Simulation summary

With PBE+D3(BJ), we obtain for BiCl4Li in C2/m a ΔHf of -1.37 eV/atom.
With PBE+D3(BJ), we obtain for AuBiLi2 in F-43m a ΔHf of -0.47 eV/atom.
Calculations on In2Ga2Se3Te in P3m1 with PBE+D3(BJ) yield a ΔHf of -0.45 eV/atom.
Calculations on Ba2HfO6Pb in I4/m with DFT (r2SCAN) (remark: doubtful: it includes the strain energy of another functional's geometry) yield a ΔHf of -2.79 eV/atom.
Calculations on WC-type hafnium nitride with DFT-LDA yield a ΔHf of -1.81 eV/atom. Measurements on HfN (B1, Fm-3m) find a formation enthalpy of -88.2 kcal/mol, or -1.91 eV/atom (298 K).
With DFT (PBEsol), we obtain for CoGePdSi in P4mm a ΔHf of -0.36 eV/atom.
With DFT (PBE), we obtain for BMn3W3 in Fd-3m a ΔHf of -0.06 eV/atom.
With SevenNet-l3i5 (machine-learned potential), we obtain for CoAg in P-6m2 a ΔHf of 0.47 eV/atom.
Calculations on SiC in P-6m2 with DFT (PBEsol) yield a ΔHf of 0.96 eV/atom. Experimentally, SiC (cubic, F-43m) has a formation enthalpy of -65 kJ/mol.
Calculations on O6SnSr2Ti in Pmm2 with DFT (PBEsol) yield a ΔHf of -2.79 eV/atom.
With PBE+U, we obtain for Na3PdMnO4 in Cmcm a ΔHf of -1.59 eV/atom.
Calculations on O4PbSi in Cmmm with DFT (PBE) yield a ΔHf of -1.46 eV/atom.
With SevenNet-0 (machine-learned potential), we obtain for SnTe4Ti in P2/m (remark: doubtful: it includes the strain energy of another functional's geometry) a ΔHf of -0.46 eV/atom.
With PET-OMAD-S (machine-learned potential), we obtain for Ta2GeC in Immm a ΔHf of -0.17 eV/atom.
With DFT (PBEsol), we obtain for BaAl2TiO6 in P4/mmm a ΔHf of -2.61 eV/atom.
Calculations on S5Se3Sn4 in Cm (Cm order with 33% unlike pairs) with DFT-LDA (remark: doubtful: it includes the strain energy of another functional's geometry) yield a ΔHf of -0.44 eV/atom.
Calculations on germanium carbide (GeC) in P-6m2 with MACE-MPA-0 (machine-learned potential) yield a ΔHf of 1.61 eV/atom.
Calculations on CuSn4As3 in P-6m2 with SCAN (remark: doubtful: it includes the strain energy of another functional's geometry) yield a ΔHf of 0.23 eV/atom.
Calculations on HfReTe4 in P3m1 with r2SCAN+rVV10 (remark: doubtful: it includes the strain energy of another functional's geometry) yield a ΔHf of -0.34 eV/atom.
With vdW-DF-C09, we obtain for B2Ga3N6Sb in P3m1 (remark: doubtful: it includes the strain energy of another functional's geometry) a ΔHf of -0.04 eV/atom.
With DFT (r2SCAN), we obtain for HfSn in Pm-3m (remark: doubtful: it includes the strain energy of another functional's geometry) a ΔHf of -0.05 eV/atom.
Calculations on lutetium niobate (LuNbO4) in P21 with SevenNet-l3i5 (machine-learned potential) yield a ΔHf of -3.05 eV/atom.
With LAK, we obtain for BaO6SnSrTi in Pmmm (remark: doubtful: it includes the strain energy of another functional's geometry) a ΔHf of -3.00 eV/atom.
Calculations on boron subphosphide (B6P) in R-3m with PET-OMAD-S (machine-learned potential) yield a ΔHf of -0.28 eV/atom. In the lab, B6P (R-3m) shows a formation enthalpy of -129.7 kJ/mol (298 K, from white phosphorus; uncertainty up to 25 kcal/mol; assumed Debye temperature used, vapour equilibrium).
Calculations on BiSb3SeTe5 in Cm with r2SCAN+rVV10 (remark: doubtful: it includes the strain energy of another functional's geometry) yield a ΔHf of -0.20 eV/atom.
With PET-OMat-S (machine-learned potential), we obtain for GaInSeTe in Fmmm a ΔHf of -0.40 eV/atom.
Calculations on ZnInAlO4 in Imma with MACE-MPA-0 (machine-learned potential) yield a ΔHf of -2.15 eV/atom.
Calculations on C5Si4Ti in R3m with DFT (PBE) yield a ΔHf of -0.20 eV/atom.
Calculations on AsBiCaZn2 in P3m1 with DFT-LDA yield a ΔHf of -0.46 eV/atom.
With PET-MAD-S 1.6 (machine-learned potential), we obtain for Ge3SSe2 in Immm a ΔHf of -0.14 eV/atom.
With DFT (r2SCAN), we obtain for tantala (Ta2O5) in C2/m a ΔHf of -2.96 eV/atom. Experiment gives Ta2O5 (β, orthorhombic) a formation enthalpy of -2047.3 kJ/mol.
With PET-OMat-S (machine-learned potential), we obtain for Y2CN in R-3m a ΔHf of -0.88 eV/atom.